{"compound": "monoclinic Hf2Sn2S7Se", "space_group": "Cm", "system": "+1% uniaxial strain along [001]", "method": "DFT-r2SCAN", "longest S bond length in the first coordination shell [angstrom]": 2.674, "mean strain normal to the load axis [%]": -0.228}
{"compound": "monoclinic BaSnS2", "space_group": "P21/c", "system": "+3% biaxial strain in the (010) plane", "method": "DFT (LDA)", "longest S bond length in the first coordination shell [angstrom]": 2.622, "lattice strain Δd/d0 of the (010) planes [%]": -1.871}
{"compound": "CdHgSTe", "space_group": "Pmm2", "system": "+0.5% biaxial strain in the (001) plane", "method": "DFT-PBE", "longest S bond length in the first coordination shell [angstrom]": 2.654, "lattice strain Δd/d0 of the (001) planes [%]": -0.723}
{"compound": "monoclinic Cd2Zn6S7Se", "space_group": "Cm", "system": "+0.75% biaxial strain in the (010) plane", "method": "DFT-PBEsol", "longest S bond length in the first coordination shell [angstrom]": 2.530, "lattice strain Δd/d0 of the (010) planes [%]": -0.676}
{"compound": "monoclinic Li3V3S5Se", "space_group": "Cm", "system": "+0.75% biaxial strain in the (001) plane", "method": "DFT-PBEsol", "longest S bond length in the first coordination shell [angstrom]": 2.661, "lattice strain Δd/d0 of the (001) planes [%]": -0.657}
{"compound": "Cd6TeS3Se2", "space_group": "Cm", "system": "+1% biaxial strain in the (001) plane", "method": "DFT-r2SCAN", "longest S bond length in the first coordination shell [angstrom]": 2.596, "lattice strain Δd/d0 of the (001) planes [%]": -1.227}
{"compound": "orthorhombic Ta2WMoS8", "space_group": "Pmm2", "system": "-1% biaxial strain in the (010) plane", "method": "r2SCAN+D3(BJ)", "longest S bond length in the first coordination shell [angstrom]": 2.454, "lattice strain Δd/d0 of the (010) planes [%]": 0.220}
{"compound": "orthorhombic VW2NbS8", "space_group": "Pmm2", "system": "-1.6% biaxial strain in the (010) plane", "method": "PBE+D3(BJ)", "longest S bond length in the first coordination shell [angstrom]": 2.426, "lattice strain Δd/d0 of the (010) planes [%]": 0.432}